Calculated properties

Q: What does HSE06 on r2SCAN geometries give for InAlP2(P-4m2):O_P 6.25%, 1.4×10²¹ cm⁻³ (ordered alloy phase, periodic dopants in the neutral charge state, undoped r2SCAN lattice vectors, spin-orbit effects omitted) (remark: not checked against measurements)?
A: The energy of the conduction-band valley on the Γ→Z line at 0.21 of its length relative to the CB minimum, undoped host is 0.136 eV, the doped-minus-undoped energy of the conduction valley at 0.21 of the way from Γ to Z relative to the conduction band edge is 0.009 eV and the R-valley energy referenced to the CBM in the undoped host is 0.327 eV.

Q: What does DD-PBE0 on HSE06 geometries give for Ir on Ti's site in rutile TiO2 (P42/mnm) (charge 0, spin 1/2, about C2h symmetry, nucleus: O with 3 Ti at 1.95 to 1.98 Å, 4.08 Å from the atom with the most spin, mean of 4 alike)?
A: The isotropic part of the ¹⁷O hyperfine tensor is -0.39 MHz, the ¹⁷O anisotropic hfi parameter (A∥ − a)/2 is -0.48 MHz, the ¹⁷O quadrupolar coupling constant CQ is 1.45 MHz and the spin density integrated over the atom's Voronoi cell is 0.002 electrons.